At the PBE level, Nb1 Ta3 (Fm-3m) (remark: doubtful: it includes the strain energy of another functional's geometry) shows an enthalpy of mixing ΔH$_{mix}$ with respect to pure Im-3m niobium and Im-3m tantalum of 1.935 meV per atom. At the r²SCAN level, Nb3 Ta1 (Fm-3m) (remark: doubtful: it includes the strain energy of another functional's geometry) shows an enthalpy of mixing ΔH$_{mix}$ with respect to pure Im-3m niobium and Im-3m tantalum of 0.959 meV per atom.